{"formula": "Ni4PdPt5", "sg": "Pmmm", "xc": "r²SCAN", "occupation n_3d per Ni atom": 8.7, "band center ε_3d − EF of occupied Ni states [eV]": -2.08, "occupation n_4d per Pd atom": 9.3, "band center ε_4d − EF of occupied Pd states [eV]": -2.94, "occupation n_5d per Pt atom": 9.0, "band center ε_5d − EF of occupied Pt states [eV]": -3.58}
{"formula": "Al9IrSr", "sg": "P63/mmc", "xc": "r²SCAN", "occupation n_5d per Ir atom": 8.2, "band center ε_5d − EF of occupied Ir states [eV]": -3.98, "occupation n_3p per Al atom": 2.2, "band center ε_3p − EF of occupied Al states [eV]": -3.75}
{"formula": "GdIrSi3", "sg": "I4mm", "xc": "r²SCAN", "occupation n_5d per Gd atom": 2.2, "band center ε_5d − EF of occupied Gd states [eV]": -3.53, "occupation n_4f per Gd atom": 7.1, "band center ε_4f − EF of occupied Gd states [eV]": -5.54, "occupation n_5d per Ir atom": 8.1, "band center ε_5d − EF of occupied Ir states [eV]": -4.06}
{"formula": "Fe3MnTe4", "sg": "Cm", "xc": "r²SCAN", "occupation n_3d per Fe atom": 6.5, "centroid of the occupied Fe 3d PDOS (E_VBM = 0) [eV]": -3.29, "occupation n_3d per Mn atom": 5.6, "centroid of the occupied Mn 3d PDOS (E_VBM = 0) [eV]": -2.96, "occupation n_5s per Te atom": 1.9, "centroid of the occupied Te 5s PDOS (E_VBM = 0) [eV]": -11.56}
{"formula": "LiBeP", "sg": "P4/nmm", "xc": "r²SCAN", "occupation n_3p per P atom": 4.1, "centroid of the occupied P 3p PDOS (E_VBM = 0) [eV]": -3.08}
{"formula": "InTe2Ti", "sg": "R3m", "xc": "r²SCAN+rVV10", "occupation n_5s per In atom": 1.8, "band center ε_5s − EF of occupied In states [eV]": -4.27, "occupation n_5p per In atom": 1.2, "occupation n_3d per Ti atom": 2.8, "band center ε_3d − EF of occupied Ti states [eV]": -2.07, "occupation n_5s per Te atom": 1.7}
{"formula": "CuF6Pd2", "sg": "C2/c", "xc": "r²SCAN+U+rVV10", "occupation n_3d per Cu atom": 9.2, "centroid of the occupied Cu 3d PDOS (E_VBM = 0) [eV]": -4.74, "occupation n_4d per Pd atom": 8.4, "centroid of the occupied Pd 4d PDOS (E_VBM = 0) [eV]": -1.51, "occupation n_2p per F atom": 5.6, "centroid of the occupied F 2p PDOS (E_VBM = 0) [eV]": -4.79}
{"formula": "C9H8N2S5", "sg": "P-1", "xc": "r²SCAN+rVV10", "occupation n_2p per C atom": 2.7, "centroid of the occupied C 2p PDOS (E_VBM = 0) [eV]": -5.54, "occupation n_1s per H atom": 0.7, "centroid of the occupied H 1s PDOS (E_VBM = 0) [eV]": -5.91, "occupation n_2p per N atom": 3.5, "centroid of the occupied N 2p PDOS (E_VBM = 0) [eV]": -3.57}
{"formula": "CsMn4S8", "sg": "R-3m", "xc": "r²SCAN+rVV10", "occupation n_5p per Cs atom": 6.0, "band center ε_5p − EF of occupied Cs states [eV]": -8.91, "occupation n_3d per Mn atom": 5.3, "band center ε_3d − EF of occupied Mn states [eV]": -3.94, "occupation n_3p per S atom": 4.7, "band center ε_3p − EF of occupied S states [eV]": -3.66}
{"formula": "Sc6C3As", "sg": "P21/m", "xc": "r²SCAN", "occupation n_3d per Sc atom": 1.8, "occupation n_2p per C atom": 3.5, "band center ε_2p − EF of occupied C states [eV]": -2.54, "occupation n_4s per As atom": 1.6, "band center ε_4s − EF of occupied As states [eV]": -11.50, "occupation n_4p per As atom": 4.1}
{"formula": "RhPd2Sn2", "sg": "Cmc21", "xc": "r²SCAN", "occupation n_5p per Sn atom": 2.5, "band center ε_5p − EF of occupied Sn states [eV]": -3.91}
{"formula": "AmO6TaYb2", "sg": "P21/c", "xc": "r²SCAN", "occupation n_5f per Am atom": 6.6, "band center ε_5f − EF of occupied Am states [eV]": -0.72, "occupation n_5d per Ta atom": 2.4, "band center ε_5d − EF of occupied Ta states [eV]": -6.91, "occupation n_2p per O atom": 4.9, "band center ε_2p − EF of occupied O states [eV]": -5.52}